Calculated properties

## cubic ordered LaAs0.25P0.75 (Pm-3m)
r2SCAN+rVV10 results
energy of formation: -1.82 eV/atom

## Cs11Hg4Te4F11 (R3m)
rev-vdW-DF2 results
energy of formation: -2.03 eV/atom

## tetragonal LuMg2Ga2 (I4/mmm)
DFT (r2SCAN) results
energy of formation: -0.35 eV/atom

## monoclinic Si2O(PO4)2 (C2/m)
DFT (r2SCAN) results
energy of formation: -2.56 eV/atom